Simulation summary

LDA gives O$_{6}$Pb$_{3}$W (Fm$\bar{3}$m, cubic) (at p = 6 GPa) an atomic volume of 14.6 Å^3/atom.

r2SCAN+D3(BJ) predicts that HP1-S$_{2}$Si (-3.6% [001] uniaxial strain, lateral dimensions fixed) has a computed smallest direct gap of 3.478 eV.

PBEsol+DMFT predicts that B2 RuV (Pm$\bar{3}$m, cubic) has a largest screened d-shell local moment in the paramagnetic phase of 0.440 μ_B, a max. instantaneous d moment of 1.890 μ_B and an effective mass enhancement of 1.380.

PET-OMAD-S (machine-learned potential) gives Au$_{3}$Sc$_{2}$Y (P4/mmm, tetragonal) a single-crystal elastic constant C44 of 43.52 GPa, a Poisson's ratio from the Hill-averaged bulk and shear moduli of 0.337, a longitudinal sound velocity v$_{l}$ (polycrystalline) of 3.753 km/s, a polycrystalline shear wave velocity of 1.860 km/s and a θ$_{D}$ from the mean sound velocity of 229.2 K.

PBEsol predicts that Ga$_{5}$N$_{3}$O$_{3}$ (Pmm2, orthorhombic) has a softest optical mode frequency at q = 0 (negative if unstable) of 68.29 cm^-1.

r2SCAN+rVV10 predicts that stibnite Sb2S3 (Pnma) (+1.5% shear strain between [001] and [010]) has a reciprocal of the direction-averaged inverse hole effective mass of 0.702 m_e.

OFR2 gives Ca3Fe2O5Br2 (I4/mmm) (-4.5% biaxial strain in the (001) plane) an electronic density of states near the Fermi level (within about 0.4 eV) of 0.365 states/eV per atom, a spin polarisation in the vicinity of the Fermi level of -41.87 % and a maximum local spin moment of 2.919 μ_B.

SevenNet-l3i5+D3(BJ) (machine-learned potential) gives Al$_{3}$As$_{6}$Ga$_{4}$N (R3m, rhombohedral) a formation energy per atom of -0.30 eV atom⁻¹.

PBEsol+DMFT predicts that V3S2Te4 (P3m1) (on the lattice of Nb3S2Te4) has a largest screened d-shell local moment in the paramagnetic phase of 0.787 μ_B, a max. instantaneous d moment of 1.994 μ_B and an effective mass enhancement of 1.739.

HSE06 predicts that NaO$_{2}$RbZn (C2/c, monoclinic) has a ρ$_{calc}$ of 4.289 g/cm³, an average nearest-neighbor distance of 2.249 Å, a lattice parameter a of 6.796 Å, a b of 10.04 Å, a c of 5.568 Å and a conventional unit cell angle β of 123.0 °.

HSE06 gives Yb4SiSe3 (Fmmm) a computed E$_{g}$ of 0.00 eV.

MEAM (force field) predicts that Mn2FeCo (Imm2) has a bulk modulus of 167 GPa.

SOGGA gives H$_{6}$MoNi (R$\bar{3}$m, rhombohedral) an electronic density of states near the Fermi level (within about 0.2 eV) of 0.320 states/eV per atom.

PBEsol predicts that In3Al2P3As2 (R3m) has a reciprocal of the direction-averaged inverse hole effective mass of 0.168 m_e.

MACE-MPA-0 (machine-learned potential) predicts that Al$_{6}$IrNiTi$_{4}$ (Imm2, orthorhombic) has an atomic volume of 15.1 Å^3/atom.

HSE06 predicts that LiNaS$_{4}$Sc$_{2}$ (P3m1, trigonal) ((0001) biaxial strain, ε = -3%) has a computed E$_{g}$ of 2.23 eV.